Cu₂Nb in I4/mmm, using the NbNi₂ cell parameters | r2SCAN | theoretical band gap 0.00 eV
N₄TaZr₃ in Pmm2 | r2SCAN | resistivity ρ at 300 K 23.4 μΩ-cm
Na2LiAg3C6 in R32, +1.5% uniaxial strain along [11-20] | PBEsol | volume per atom 19.7 A^3/atom
Ca₄Zn in I4/m | optB88-vdW | electronic DOS in a window of about ±0.2 eV centered on the Fermi energy 0.976 states/eV per atom
AuSbSr₂ in I4/mmm | r2SCAN | volume per atom 30.6 A^3/atom
Cd₂Hg₂S₂SeTe in Pm, uniaxial strain ε = -1% along [010] | Stillinger-Weber (force field) | strain energy 0.514 meV/atom | tension-positive uniaxial stress -0.607 GPa
Ag2CdGeSe2S2 in P1 | HLE17 (remark: doubtful) | direction-averaged hole mass mh (harmonic mean) 0.579 m_e
NbTi in Cmmm, on the lattice of NbAl | PBEsol | electronic DOS in a window of about ±0.2 eV centered on the Fermi energy 1.678 states/eV per atom | mean Fermi velocity ⟨vF⟩ 3.587 10⁵ m/s | direction-averaged Drude plasma frequency 6.827 eV | direction-averaged ρλ 4.719 10⁻¹⁶ Ω m²
Mo6Mn4CoPd in I4/mmm | r2SCAN (remark: doubtful: a missing or small moment may come from starting with too little spin, or none; without LO-TO splitting) | ω_max(Γ) 348 cm-1
Al3ScO6 in R-3 | PBEsol | enthalpy of formation -3.02 eV/atom
AlLa₃O in Pm3̄m | PBEsol | resistivity ρ at 300 K 20.2 μΩ-cm
CsGeSbBr6 in P312 | PBEsol | incompressibility 12 GPa
TiMoRu2 in Cmcm | r2SCAN+SOC (remark: doubtful: it includes the strain energy of another functional's geometry) | enthalpy of formation -0.32 eV/atom
BaSb₂Sr₂ in P3̄m1 | PBEsol | direction-averaged hole mass mh (harmonic mean) 0.247 m_e | G_VRH 14.93 GPa | aggregate Young's modulus Y (VRH) 38.29 GPa | elastic constant C11 58.16 GPa | elastic constant C12 23.44 GPa
kesterite Ag₂GeS₄Zn in I4̄ | r2SCAN (remark: without LO-TO splitting) | ω_max(Γ) 373 cm-1
Ba₂Se₃ in Cmc2₁ | PBEsol | enthalpy of formation -1.61 eV/atom